## amorphous HfO2 surface with 6.7 OH per nm², after Ru(cymene)(chd) adsorption via H transfer from O-H* to chd, giving O-Ru(cymene)(chd·H)*, reaction Ru(cymene)(chd·H)* + H2 → RuH(cymene)* + chd·H2, 1.19 nm² cell
r2SCAN+rVV10 results
remark: one patch of a glass that a learned potential made
length of the new Ru-H bond in the product: 1.59 Å

## bare W(110), reaction [C4H9S]* + HfI4 → I* + [C4H9S]HfI3 at a full inhibitor layer of butanethiol (bound by BuSH → C4H9S* + ½ H2; 6.1 per nm²), 1.48 nm² cell, gas at 10 Pa
transition-state theory on r2SCAN+rVV10 results
remark: not checked against measurements; an inhibitor lifts off the surface, over an unknown barrier; from a constrained structure, not a true saddle; the final products' energy is unknown; with estimated vibrations
log10 of the net rate per site in s⁻¹, ignoring competing reactions (150 °C): -43.7
log10 of the net rate per site in s⁻¹, ignoring competing reactions (250 °C): -35.7
log10 of the net rate per site in s⁻¹, ignoring competing reactions (350 °C): -30.3

## noncrystalline SiO2 with a surface Si-CH3 concentration of 4.1 per nm², bis(ethylbenzene)molybdenum adsorbed, 1.45 nm² cell
transition-state theory on rev-vdW-DF2//r2SCAN+rVV10 results
remark: not checked against measurements; one patch of a glass that a learned potential made; the slab may have a lower form
Arrhenius activation energy of molecular desorption (250 °C): 0.52 eV
log10 of the rate constant of molecular desorption in s⁻¹ (150 °C): 11.7
log10 of the rate constant of molecular desorption in s⁻¹ (250 °C): 12.9

## bare (100) face of TiN, reaction [C2H3O2]* + Ru(cymene)(chd) → [C2H3O2]Ru(cymene)* + chd (Ru(cymene)(chd) = (1,3-cyclohexadiene)(p-cymene)ruthenium) at a full inhibitor layer of acetic acid (bound by AcOH → C2H3O2* + ½ H2; 5.6 per nm²), less one molecule per cell,, 1.78 nm² cell
r2SCAN+rVV10 results
remark: not checked against measurements; a higher saddle may lie on the way; from a constrained structure, not a true saddle
transition-state energy (relative to the separated reactants): 2.75 eV
activation barrier (from the adsorbed state): 3.85 eV